First-principles data

Formula & Symmetry & Case & Method & Remark & Result \\
\hline
CsCeO2 & P4/mmm & +2% uniaxial strain along [001] & r²SCAN & doubtful: the run may have ended in a false, metastable or unconverged electronic or spin state & electronic DOS in a window of about ±0.2 eV centered on the Fermi energy 0.914 states/eV per atom; average Fermi velocity 1.511 10⁵ m/s; DOS spin polarization near E$_{F}$ 73.99 %; highest spin magnetic moment among all atomic sites 0.327 μ_B \\
rock-salt HfC & - & uniaxial strain ∥ [001]: -3%, transverse dimensions constant & GGA-PBEsol & - & electronic DOS in a window of about ±0.2 eV centered on the Fermi energy 0.139 states/eV per atom; strain-induced change in total energy 20.42 meV per atom; σ (uniaxial, tension positive) -18.89 GPa \\
Sr$_{2}$ZrRuO$_{6}$ & I4/m & uniaxial strain ∥ [100]: +1.5%, transverse dimensions constant & DFT-LDA & - & electronic DOS in a window of about ±0.2 eV centered on the Fermi energy 0.304 states/eV per atom; DOS spin polarization near E$_{F}$ -76.64 %; highest spin magnetic moment among all atomic sites 1.316 μ_B \\
Al5AsSb4 & P4/mmm & - & optB86b-vdW & doubtful & electronic DOS in a window of about ±0.2 eV centered on the Fermi energy 0.438 states/eV per atom \\
NbWSe$_{2}$Te$_{2}$ & P$\bar{6}$m2 & ε_[11$\bar{2}$0] = -1%, uniaxial & rev-vdW-DF2 & - & electronic DOS in a window of about ±0.2 eV centered on the Fermi energy 0.599 states/eV per atom; strain-induced change in total energy 1.056 meV per atom; σ (uniaxial, tension positive) -1.305 GPa \\
PtNiSi$_{2}$ & Pmn2$_{1}$ & uniaxial strain ∥ [010]: +3%, transverse dimensions constant & optB88-vdW & - & electronic DOS in a window of about ±0.2 eV centered on the Fermi energy 0.283 states/eV per atom \\
hcp Zn & P6$_{3}$/mmc & ε$_{biax}$ = +1.5% in the (11$\bar{2}$0) plane & vdW-DF & - & electronic DOS in a window of about ±0.2 eV centered on the Fermi energy 0.220 states/eV per atom; average Fermi velocity 13.02 10⁵ m/s; strain-induced change in total energy 4.434 meV per atom; average in-plane stress (tensile positive) 2.849 GPa \\
TiWRu$_{3}$Ni$_{3}$ & Pmm2 & ε$_{biax}$ = +4.5% in the (100) plane & GGA-PBEsol & - & electronic DOS in a window of about ±0.2 eV centered on the Fermi energy 1.023 states/eV per atom; strain-induced change in total energy 38.80 meV per atom; average in-plane stress (tensile positive) 9.500 GPa \\
Ag$_{6}$InSn & Pmm2 & ε$_{biax}$ = +0.5% in the (100) plane & DFT-LDA & - & electronic DOS in a window of about ±0.2 eV centered on the Fermi energy 0.310 states/eV per atom; strain-induced change in total energy 0.437 meV per atom; average in-plane stress (tensile positive) 0.761 GPa \\
Ga$_{2}$NAs & P3m1 & - & PBE+D3 & - & electronic DOS in a window of about ±0.2 eV centered on the Fermi energy 0.138 states/eV per atom \\
rock-salt HgS & Fm$\bar{3}$m & - & GGA-PBEsol & - & electronic DOS in a window of about ±0.2 eV centered on the Fermi energy 0.436 states/eV per atom; average Fermi velocity 5.650 10⁵ m/s; VRH shear modulus G 21.63 GPa; Young's modulus E in the Hill approximation 59.66 GPa; elastic stiffness coefficient c$_{11}$ 106.6 GPa; elastic stiffness coefficient c$_{12}$ 70.39 GPa \\
monoclinic HfWMo2N4 & P2/m, monoclinic & - & revPBE & - & electronic DOS in a window of about ±0.2 eV centered on the Fermi energy 0.458 states/eV per atom \\
Zr$_{2}$TiPdSi$_{4}$ & Pm & ε_[001] = +1.5%, uniaxial & AM05 & - & electronic DOS in a window of about ±0.2 eV centered on the Fermi energy 0.412 states/eV per atom \\
WC & P63mc & on the lattice of WN & RPBE & doubtful & electronic DOS in a window of about ±0.2 eV centered on the Fermi energy 0.235 states/eV per atom; average Fermi velocity 3.670 10⁵ m/s \\
AgCuGa & R3m & - & GGA-PBE & doubtful & electronic DOS in a window of about ±0.2 eV centered on the Fermi energy 0.304 states/eV per atom \\
ScTaSbP & P-6m2 & -2.4% uniaxial strain along [1-100] & GGA-PBEsol & - & electronic DOS in a window of about ±0.2 eV centered on the Fermi energy 0.390 states/eV per atom; strain-induced change in total energy 3.723 meV per atom; σ (uniaxial, tension positive) -2.607 GPa \\